Relaxed structures from a DFT study of As on O's site at the perfect basal screw dislocation in ZnO (P63mc)

They can include metastable forms and reference structures, such as a clean host or a free molecule. Learned potentials proposed many of the starting structures, and made any amorphous part.

The defect in the perfect supercell (AsO287Zn288, charge +3), relaxed in r2SCAN:
576
Lattice="16.8108 -15.6338 0 16.8108 15.6338 0 0 0 12.941" pbc="T T T"
O 13.109 -8.47 0.004
O 24.262 -8.436 0.001
Zn 9.41 -7.867 0.019
Zn 14.969 -7.816 0.001
O 9.398 -5.884 0.023
O 14.969 -5.843 0.005
O 26.134 -5.838 -0.001
Zn 13.104 -5.23 0.013
Zn 18.686 -5.178 0.003
Zn 24.272 -5.189 -0.001
O 13.083 -3.252 0.015
O 18.681 -3.205 0.006
O 24.273 -3.214 0
Zn 14.952 -2.607 0.011
Zn 20.546 -2.572 0
O 9.403 -0.682 0.043
O 14.942 -0.63 0.01
O 20.546 -0.593 0.001
Zn 13.077 -0.019 0.013
Zn 18.679 0.025 0.007
O 13.046 1.957 0.011
O 18.679 2.012 0.009
Zn 9.34 2.613 0.017
Zn 14.916 2.587 0.01
Zn 20.541 2.646 0.004
O 9.313 4.573 0.01
O 14.906 4.566 0.008
O 26.184 4.567 0.003
O 20.544 4.654 0.002
Zn 7.458 5.233 0.008
Zn 13.039 5.192 0.007
Zn 18.65 5.206 0.01
Zn 24.322 5.167 0.015
O 13.038 7.17 0.003
O 18.654 7.224 0.01
O 24.334 7.162 0.024
Zn 9.32 7.823 0.002
Zn 14.9 7.788 0.005
O 14.924 9.772 -0.001
O 20.539 9.967 0.04
Zn 18.507 10.281 0.002
Zn 7.546 -5.308 0.07
O 7.517 -3.317 0.078
Zn 9.412 -2.657 0.054
Zn 20.506 7.749 0.077
Zn 20.52 12.153 0.123
Zn 7.628 0.032 0.177
O 4.686 1.866 1.541
O 15.92 -13.7 1.589
Zn 17.756 -13.006 1.611
O 12.182 -11.08 1.613
O 17.771 -11.057 1.594
Zn 15.895 -10.422 1.606
Zn 21.486 -10.381 1.607
O 10.318 -8.48 1.639
O 15.902 -8.455 1.615
O 21.476 -8.425 1.609
Zn 12.188 -7.848 1.628
Zn 17.76 -7.797 1.616
Zn 23.343 -7.788 1.618
O 12.185 -5.871 1.633
O 17.761 -5.827 1.618
O 23.342 -5.82 1.616
Zn 15.895 -5.205 1.624
Zn 21.48 -5.177 1.614
Zn 27.063 -5.216 1.617
O 15.884 -3.23 1.627
O 21.476 -3.204 1.617
O 27.074 -3.239 1.613
Zn 12.18 -2.633 1.646
Zn 17.748 -2.584 1.621
Zn 23.342 -2.581 1.615
Zn 28.939 -2.63 1.612
O 0.951 -0.681 1.568
O 12.172 -0.658 1.643
O 28.959 -0.651 1.601
O 17.744 -0.605 1.621
O 23.344 -0.6 1.612
Zn 15.872 -0.002 1.63
Zn 21.477 0.028 1.617
Zn 27.089 -0.016 1.612
Zn 32.646 -0.035 1.623
O 10.248 1.948 1.63
O 15.859 1.978 1.628
O 21.477 2.016 1.616
O 27.111 1.963 1.614
Zn 6.552 2.608 1.639
Zn 12.126 2.587 1.633
Zn 17.725 2.603 1.625
Zn 23.354 2.604 1.623
Zn 28.979 2.578 1.606
O 6.523 4.563 1.619
O 12.11 4.561 1.626
O 17.722 4.592 1.621
O 23.357 4.597 1.63
Zn 10.252 5.208 1.627
Zn 15.837 5.179 1.627
Zn 21.49 5.196 1.642
Zn 27.125 5.173 1.626
O 10.243 7.179 1.619
O 15.834 7.162 1.623
O 21.492 7.215 1.646
Zn 12.11 7.8 1.622
O 12.12 9.777 1.615
Zn 15.82 10.386 1.633
O 15.87 12.369 1.607
Zn 17.727 12.965 1.621
O 6.611 -5.928 1.667
Zn 10.327 -5.259 1.653
O 4.756 -3.388 1.71
O 10.308 -3.28 1.664
Zn 6.6 -2.664 1.696
Zn 4.878 -0.071 1.74
Zn 10.329 -0.023 1.677
Zn 23.406 7.719 1.657
Zn 17.689 7.755 1.66
O 17.701 9.746 1.658
O 6.719 -0.688 1.758
Zn 21.582 10.234 1.792
O 18.709 -13.697 3.188
Zn 14.965 -13.053 3.212
O 14.981 -11.083 3.218
O 20.56 -11.086 3.201
Zn 13.111 -10.45 3.232
Zn 18.698 -10.416 3.219
O 13.114 -8.475 3.244
O 18.692 -8.45 3.225
O 24.261 -8.451 3.231
Zn 14.974 -7.825 3.236
Zn 20.548 -7.783 3.224
O 14.974 -5.852 3.241
O 20.551 -5.817 3.23
O 26.132 -5.844 3.232
Zn 18.686 -5.184 3.234
Zn 24.271 -5.194 3.233
O 29.874 -3.261 3.228
O 18.679 -3.211 3.238
O 24.271 -3.219 3.231
Zn 14.96 -2.611 3.249
Zn 20.544 -2.577 3.233
Zn 26.14 -2.609 3.23
O 3.761 -0.701 3.163
O 31.748 -0.673 3.215
O 20.544 -0.597 3.234
O 26.147 -0.63 3.223
Zn 1.893 -0.029 3.19
Zn 18.673 0.014 3.242
Zn 24.282 0.003 3.231
Zn 29.875 -0.028 3.225
O 29.917 1.947 3.223
O 7.471 1.958 3.25
O 18.668 1.997 3.243
O 24.294 1.985 3.235
Zn 3.756 2.588 3.174
Zn 14.921 2.586 3.249
Zn 20.539 2.603 3.244
Zn 26.171 2.58 3.232
O 9.32 4.567 3.243
O 14.912 4.565 3.246
O 20.541 4.594 3.245
O 26.182 4.56 3.24
Zn 7.462 5.215 3.238
Zn 13.043 5.188 3.246
O 13.038 7.165 3.239
Zn 9.317 7.816 3.238
Zn 14.901 7.781 3.248
O 14.91 9.763 3.244
Zn 13.039 10.394 3.239
O 18.695 12.353 3.212
Zn 14.923 12.982 3.234
Zn 9.386 -7.867 3.257
O 9.387 -5.886 3.265
Zn 7.537 -5.271 3.297
Zn 13.11 -5.235 3.254
O 7.52 -3.295 3.295
O 13.096 -3.258 3.263
Zn 3.748 -2.685 3.267
Zn 9.389 -2.646 3.281
O 9.415 -0.67 3.297
O 14.951 -0.634 3.251
Zn 13.088 -0.019 3.27
O 13.05 1.958 3.252
Zn 9.35 2.601 3.258
Zn 18.657 5.169 3.253
Zn 24.316 5.162 3.26
O 24.324 7.146 3.273
O 18.659 7.156 3.252
Zn 20.523 7.735 3.297
O 20.519 9.724 3.307
Zn 18.658 10.368 3.26
Zn 7.591 -0.002 3.38
O 15.904 -13.693 4.828
Zn 17.76 -13.048 4.81
O 12.177 -11.079 4.847
O 17.773 -11.079 4.828
Zn 15.903 -10.436 4.836
Zn 21.48 -10.408 4.815
O 15.905 -8.465 4.849
O 21.472 -8.443 4.836
Zn 17.761 -7.804 4.839
Zn 23.338 -7.8 4.848
O 17.764 -5.833 4.85
O 23.341 -5.828 4.849
Zn 21.481 -5.177 4.845
O 27.067 -3.244 4.847
Zn 23.344 -2.587 4.849
Zn 28.932 -2.632 4.844
O 0.936 -0.675 4.769
O 28.935 -0.655 4.827
O 23.348 -0.609 4.85
Zn 4.696 -0.029 4.788
Zn 27.072 -0.015 4.844
Zn 32.686 -0.034 4.822
O 4.681 1.939 4.788
Zn 28.972 2.58 4.837
O 15.879 12.36 4.84
Zn 17.737 12.981 4.835
O 10.315 -8.478 4.873
Zn 12.182 -7.848 4.859
O 6.546 -5.882 4.88
O 12.176 -5.87 4.869
Zn 10.317 -5.252 4.885
Zn 15.898 -5.21 4.859
Zn 27.059 -5.22 4.851
O 4.694 -3.285 4.875
O 10.301 -3.274 4.899
O 15.887 -3.234 4.867
O 21.475 -3.204 4.851
Zn 6.562 -2.652 4.884
Zn 12.17 -2.632 4.879
Zn 17.75 -2.589 4.857
O 6.549 -0.671 4.907
O 12.162 -0.656 4.891
O 17.743 -0.612 4.861
Zn 10.314 -0.022 4.928
Zn 15.873 -0.006 4.874
Zn 21.479 0.008 4.855
O 10.255 1.95 4.88
O 15.854 1.972 4.869
O 21.48 1.992 4.858
O 27.105 1.963 4.85
Zn 6.545 2.607 4.867
Zn 12.129 2.587 4.874
Zn 17.723 2.589 4.866
Zn 23.357 2.584 4.859
O 6.528 4.571 4.854
O 12.111 4.56 4.863
O 17.72 4.572 4.867
O 23.36 4.567 4.868
Zn 10.25 5.2 4.864
Zn 15.846 5.181 4.864
Zn 21.491 5.168 4.874
Zn 27.121 5.177 4.859
O 10.24 7.172 4.855
O 15.849 7.163 4.858
O 21.5 7.155 4.883
Zn 12.107 7.794 4.857
Zn 17.711 7.773 4.87
Zn 23.371 7.766 4.875
O 12.112 9.77 4.852
O 17.721 9.757 4.863
Zn 15.848 10.379 4.857
Zn 21.494 10.367 4.903
O 3.711 -0.681 6.34
O 18.692 -13.693 6.435
Zn 14.954 -13.047 6.436
O 20.551 -11.051 6.436
Zn 18.683 -10.406 6.444
Zn 20.543 -7.773 6.442
O 31.712 -0.673 6.4
Zn 1.847 -0.035 6.391
Zn 29.851 -0.023 6.44
Zn 3.73 2.622 6.373
Zn 14.918 12.983 6.447
O 14.975 -11.077 6.453
Zn 13.105 -10.446 6.464
O 13.112 -8.472 6.475
O 18.687 -8.441 6.46
O 24.261 -8.444 6.466
Zn 9.375 -7.855 6.48
Zn 14.972 -7.826 6.463
O 9.356 -5.871 6.493
O 14.971 -5.852 6.475
O 20.55 -5.807 6.461
O 26.13 -5.843 6.469
Zn 7.496 -5.256 6.489
Zn 13.108 -5.232 6.484
Zn 18.685 -5.178 6.464
Zn 24.271 -5.19 6.464
O 7.481 -3.272 6.508
O 13.092 -3.255 6.498
O 29.867 -3.264 6.46
O 18.681 -3.206 6.476
O 24.27 -3.216 6.468
Zn 3.731 -2.652 6.466
Zn 9.358 -2.644 6.495
Zn 14.957 -2.61 6.483
Zn 20.549 -2.582 6.473
Zn 26.14 -2.609 6.466
O 9.329 -0.664 6.522
O 14.939 -0.633 6.493
O 20.55 -0.602 6.478
O 26.148 -0.631 6.464
Zn 7.482 -0.021 6.521
Zn 13.075 -0.018 6.515
Zn 18.677 0.002 6.481
Zn 24.281 -0.003 6.472
O 7.453 1.947 6.49
O 13.047 1.958 6.496
O 18.669 1.983 6.481
O 24.296 1.978 6.477
O 29.906 1.952 6.458
Zn 9.329 2.591 6.493
Zn 14.917 2.588 6.487
Zn 20.538 2.59 6.479
Zn 26.168 2.584 6.468
O 9.314 4.56 6.48
O 14.909 4.566 6.481
O 20.535 4.575 6.484
O 26.177 4.564 6.474
Zn 7.463 5.222 6.467
Zn 13.04 5.185 6.484
Zn 18.663 5.184 6.479
Zn 24.312 5.179 6.477
O 13.038 7.163 6.475
O 18.672 7.171 6.48
O 24.314 7.163 6.487
Zn 9.319 7.817 6.472
Zn 14.901 7.779 6.471
Zn 20.538 7.776 6.478
O 14.911 9.759 6.465
O 20.535 9.763 6.503
Zn 13.042 10.392 6.468
Zn 18.661 10.373 6.469
O 18.683 12.357 6.453
O 0.815 -0.693 7.936
Zn 4.668 0.04 7.871
Zn 17.733 -13.024 8.021
Zn 21.501 -10.332 8.01
Zn 32.585 -0.019 8.01
O 4.66 2.001 8.019
Zn 17.703 12.965 8.044
O 15.889 -13.684 8.067
O 12.177 -11.075 8.084
O 17.762 -11.064 8.066
Zn 15.886 -10.424 8.069
O 10.314 -8.473 8.093
O 15.9 -8.456 8.084
O 21.481 -8.383 8.061
Zn 12.182 -7.844 8.088
Zn 17.751 -7.777 8.062
Zn 23.353 -7.773 8.081
O 6.531 -5.87 8.105
O 12.17 -5.865 8.099
O 17.759 -5.811 8.082
O 23.346 -5.807 8.086
Zn 10.313 -5.247 8.098
Zn 15.891 -5.2 8.092
Zn 21.478 -5.182 8.084
Zn 27.058 -5.215 8.085
O 4.664 -3.257 8.125
O 10.286 -3.265 8.113
O 15.884 -3.226 8.103
O 21.476 -3.205 8.092
O 27.068 -3.239 8.085
Zn 6.531 -2.632 8.085
Zn 12.161 -2.628 8.105
Zn 17.75 -2.589 8.097
Zn 23.344 -2.586 8.09
Zn 28.934 -2.629 8.075
O 6.489 -0.652 8.142
O 12.111 -0.65 8.123
O 17.746 -0.61 8.103
O 23.348 -0.606 8.094
O 28.944 -0.65 8.067
Zn 10.252 -0.029 8.146
Zn 15.877 -0.005 8.106
Zn 21.481 0.019 8.097
Zn 27.076 -0.012 8.081
O 10.233 1.942 8.121
O 15.858 1.974 8.103
O 21.48 2.005 8.105
O 27.104 1.967 8.088
Zn 6.538 2.628 8.092
Zn 12.108 2.583 8.109
Zn 17.726 2.592 8.095
Zn 23.359 2.593 8.091
Zn 28.972 2.583 8.076
O 6.524 4.587 8.09
O 12.101 4.558 8.099
O 17.72 4.575 8.094
O 23.362 4.579 8.095
Zn 10.242 5.2 8.1
Zn 15.845 5.184 8.095
Zn 21.493 5.173 8.085
Zn 27.12 5.181 8.087
O 10.238 7.172 8.091
O 15.845 7.167 8.091
O 21.497 7.165 8.09
Zn 12.105 7.795 8.09
Zn 17.703 7.783 8.078
Zn 23.367 7.774 8.085
O 12.111 9.772 8.084
O 17.721 9.768 8.086
Zn 15.837 10.372 8.078
Zn 21.486 10.392 8.093
O 15.851 12.352 8.071
O 3.505 -0.604 9.316
Zn 1.618 0.006 9.519
Zn 3.67 2.859 9.472
O 20.526 -10.881 9.641
Zn 3.658 -2.531 9.613
Zn 20.495 7.73 9.646
O 18.708 -13.67 9.674
Zn 14.954 -13.038 9.684
O 14.977 -11.07 9.695
Zn 13.104 -10.441 9.7
Zn 18.633 -10.328 9.672
O 13.11 -8.467 9.708
O 18.67 -8.38 9.695
O 24.261 -8.429 9.702
Zn 9.396 -7.858 9.707
Zn 14.971 -7.817 9.699
Zn 20.551 -7.783 9.694
O 9.373 -5.872 9.722
O 14.968 -5.844 9.709
O 20.552 -5.81 9.703
O 26.134 -5.836 9.707
Zn 7.522 -5.29 9.68
Zn 13.103 -5.229 9.714
Zn 18.687 -5.184 9.705
Zn 24.272 -5.186 9.708
O 7.479 -3.287 9.692
O 13.082 -3.251 9.724
O 29.865 -3.259 9.697
O 18.682 -3.208 9.714
O 24.274 -3.212 9.709
Zn 9.381 -2.641 9.718
Zn 14.949 -2.607 9.717
Zn 20.547 -2.575 9.71
Zn 26.142 -2.602 9.703
O 31.73 -0.667 9.657
O 14.936 -0.63 9.72
O 20.548 -0.595 9.716
O 26.15 -0.623 9.704
Zn 7.428 -0.007 9.725
Zn 13.074 -0.015 9.726
Zn 18.681 0.022 9.716
Zn 24.284 0.013 9.711
Zn 29.853 -0.022 9.684
O 7.419 1.935 9.732
O 13.046 1.96 9.723
O 18.678 2.009 9.718
O 24.293 1.998 9.719
O 29.912 1.953 9.697
Zn 9.309 2.593 9.729
Zn 14.916 2.589 9.716
Zn 20.545 2.632 9.718
Zn 26.171 2.588 9.705
O 9.301 4.559 9.716
O 14.908 4.568 9.712
O 20.549 4.634 9.732
O 26.178 4.572 9.709
Zn 7.454 5.242 9.706
Zn 13.038 5.187 9.713
Zn 18.651 5.173 9.708
Zn 24.316 5.182 9.7
O 13.035 7.165 9.708
O 18.647 7.165 9.703
O 24.319 7.177 9.703
Zn 9.32 7.826 9.708
Zn 14.897 7.781 9.704
O 14.905 9.763 9.696
O 20.519 9.766 9.703
Zn 13.034 10.396 9.698
Zn 18.643 10.391 9.689
O 18.675 12.376 9.692
Zn 14.912 12.984 9.681
O 9.259 -0.665 9.771
Zn 3.971 0.555 10.729
O 0.912 -0.666 11.236
O 4.589 2.261 11.177
O 15.918 -13.69 11.3
Zn 17.747 -12.973 11.26
O 12.18 -11.074 11.319
O 17.767 -11.03 11.299
Zn 15.883 -10.409 11.314
Zn 21.474 -10.386 11.307
O 10.313 -8.472 11.329
O 15.896 -8.444 11.322
O 21.473 -8.419 11.316
Zn 12.185 -7.842 11.327
Zn 17.749 -7.772 11.324
Zn 23.339 -7.788 11.323
O 12.174 -5.864 11.334
O 17.757 -5.807 11.326
O 23.342 -5.818 11.323
Zn 10.317 -5.252 11.339
Zn 15.889 -5.197 11.328
Zn 21.479 -5.177 11.32
Zn 27.063 -5.211 11.324
O 10.273 -3.268 11.345
O 15.882 -3.222 11.334
O 21.478 -3.203 11.326
O 27.072 -3.235 11.322
Zn 12.158 -2.632 11.341
Zn 17.749 -2.583 11.329
Zn 23.343 -2.578 11.325
Zn 28.937 -2.627 11.317
O 12.133 -0.655 11.338
O 17.745 -0.603 11.332
O 23.346 -0.598 11.326
O 28.958 -0.647 11.314
Zn 10.286 -0.019 11.345
Zn 15.875 -0.001 11.335
Zn 21.481 0.035 11.33
Zn 27.087 -0.012 11.32
Zn 32.598 -0.022 11.264
O 10.238 1.949 11.339
O 15.86 1.98 11.334
O 21.483 2.023 11.335
O 27.11 1.968 11.321
Zn 6.534 2.648 11.333
Zn 12.116 2.589 11.338
Zn 17.725 2.606 11.334
Zn 23.351 2.631 11.326
Zn 28.976 2.583 11.316
O 6.526 4.604 11.328
O 12.103 4.563 11.332
O 17.72 4.596 11.338
O 23.345 4.634 11.33
Zn 10.243 5.206 11.327
Zn 15.835 5.181 11.331
Zn 27.124 5.18 11.325
Zn 21.488 5.263 11.333
O 10.24 7.177 11.324
O 15.835 7.165 11.327
Zn 23.455 7.735 11.339
Zn 12.107 7.8 11.326
Zn 17.689 7.76 11.306
O 12.118 9.777 11.323
O 17.699 9.751 11.287
Zn 21.508 9.826 11.314
Zn 15.815 10.388 11.306
O 15.863 12.372 11.306
Zn 17.716 12.972 11.298
O 6.592 -5.843 11.352
Zn 6.754 -2.815 11.359
O 21.487 7.347 11.351
O 4.632 -2.627 11.491
O 6.509 -0.746 11.571
As 4.818 -0.948 12.265
O 18.704 -13.669 12.89
Zn 14.967 -13.046 12.921
O 14.98 -11.078 12.929
O 20.548 -11.028 12.936
Zn 13.108 -10.445 12.938
Zn 18.683 -10.38 12.924
O 18.686 -8.422 12.932
Zn 20.55 -7.777 12.932
O 20.55 -5.81 12.939
O 29.878 -3.255 12.933
Zn 26.14 -2.602 12.939
O 31.773 -0.659 12.917
O 26.149 -0.622 12.936
Zn 24.284 0.019 12.94
Zn 29.883 -0.026 12.931
Zn 1.456 0.118 12.875
O 29.922 1.949 12.929
O 7.447 1.958 12.937
O 24.292 2.006 12.94
Zn 26.174 2.584 12.939
Zn 3.75 2.662 12.937
Zn 13.045 10.398 12.939
O 18.633 12.315 12.919
Zn 14.924 12.989 12.931
